At the PET-OMAD-S (machine-learned potential) level, CsLiZnTe<sub>2</sub> (I-4m2) shows a lowest zone-centre optic mode frequency (negative when imaginary) of 54.42 cm^-1.

According to SG4, Ru<sub>4</sub>CuGa<sub>5</sub> (P4/mmm) has a DOS within ~0.2 eV of E<sub>F</sub> of 0.627 states/eV per atom.

At the r²SCAN level, Si<sub>13</sub>C (I-4m2) (remark: doubtful: the gap is so narrow that the bands may be crossed or inverted) shows a theoretical electronic band gap of 0.06 eV.

At the SCAN+rVV10 level, VSnS<sub>2</sub>Se<sub>2</sub> (C2/m) shows a net magnetic moment μ of 0.17 Bohr magnetons per atom.

At the r²SCAN level, Sc3VIr4 (R-3m) shows a net magnetic moment μ of 0.26 Bohr magnetons per atom.

At the vdW-DF2 level, MgZrNi2 (P42/mmc) (remark: doubtful: it includes the strain energy of another functional's geometry) shows a total energy with respect to the Fm-3m-ordered phase of 59.52 meV per atom.

At the PET-OMat-S (machine-learned potential) level, Zn<sub>2</sub>CrS<sub>4</sub> (P1) (remark: not the ground state; doubtful: it includes the strain energy of another functional's geometry) shows a heat of formation of -0.47 eV atom⁻¹.

According to optB86b-vdW, Mn2FeCoC4 (I-4) (-3.6% uniaxial strain along [001]) has a DOS within ~0.2 eV of E<sub>F</sub> of 0.465 states/eV per atom, a spin polarisation near the Fermi level of -86.63 % and a max. atomic spin moment m<sub>s</sub> of 0.684 μ_B.

At the GGA-PBEsol level, W<sub>2</sub>Mo<sub>2</sub>CrN<sub>5</sub> (P3m1) (ordered, space group P3m1, 9% unlike pairs) shows a DOS within ~0.4 eV of E<sub>F</sub> of 0.634 states/eV per atom.

According to PET-OMAD-S (machine-learned potential), ordered PbS<sub>0.25</sub>Se<sub>0.25</sub>Te<sub>0.5</sub> (P4mm) has a cell volume per atom of 30.4 Å³/atom.

According to r2SCAN+rVV10, Rb<sub>5</sub>CuO<sub>2</sub>Te (P4/mmm) (remark: doubtful: it includes the strain energy of another functional's geometry) has a heat of formation of -1.22 eV atom⁻¹.

At the r²SCAN level, MgZrCoIn (P4<sub>2</sub>22) (remark: doubtful: it includes the strain energy of another functional's geometry) shows a heat of formation of 0.02 eV atom⁻¹.

At the r²SCAN level, Y2AuMg (Fm-3m) (-2% biaxial strain in the (111) plane) shows an a-axis length of 7.279 angstrom, a crystallographic density D<sub>x</sub> of 6.880 g/cm³, an average distance from each atom to its closest neighbor of 3.123 angstrom, a shortest center-to-vertex distance in the Au coordination polyhedron of 3.119 angstrom, a longest Au–neighbour distance in the first coordination sphere of 3.248 angstrom and an ε<sub>⊥</sub> (normal to the (111) plane) of 1.538 %.

At the PET-OMat-S (machine-learned potential) level, Hf<sub>5</sub>W<sub>4</sub> (P-3m1) (remark: without LO-TO splitting) shows a highest optical phonon frequency at Γ of 167 cm^-1.

According to SOGGA, Ca<sub>3</sub>NiN<sub>2</sub>O (P4/mmm) (remark: not the ground state) has a net magnetic moment μ of 0.25 Bohr magnetons per atom.

According to r2SCAN+rVV10, Li2ReBr6 (P-31m) (remark: not the ground state) has a net magnetic moment μ of 0.33 Bohr magnetons per atom.

At the r²SCAN level, YZr<sub>2</sub>Au<sub>3</sub> (P4/mmm) shows a cell volume per atom of 21.0 Å³/atom.

According to HISS, C<sub>16</sub>H<sub>24</sub>Cl<sub>2</sub>N<sub>2</sub>O<sub>4</sub> (P-1) has a theoretical electronic band gap of 2.95 eV.

At the PBEsol+SOC level, CrMoN<sub>2</sub> (P4/mmm) (at 9 GPa) shows a net magnetic moment μ of 0.45 Bohr magnetons per atom.

At the r²SCAN level, cubic NaBaTiBiO6 (#216) (+0.5% equibiaxial strain in (001)) shows a cell volume per atom of 13.4 Å³/atom.

At the GGA-PBEsol level, Cs<sub>3</sub>ReO<sub>4</sub> (Imm2) shows a hole effective mass (harmonic mean over directions) of 2.834 mₑ.

According to r²SCAN, MnGaSbS (R3m) (remark: not the ground state) has a heat of formation of -0.55 eV atom⁻¹.

At the rVV10 level, TiSnTaS<sub>6</sub> (R3) (under biaxial strain of +1.6% in the (0001) plane) shows a cell volume per atom of 22.5 Å³/atom.

According to r2SCAN+D3(BJ), arsenic(III) telluride (C2/m) has a ν<sub>H</sub> of 0.254.